Computed values

optB88-vdW predicts that substitutional phosphorus on the selenium site (site 2 of 4) in WHf$_{3}$Se$_{8}$ [Pmm2, No. 25] (1 in 16) has a N(E) within ~0.4 eV of E$_{F}$ of 0.410 states/eV per atom.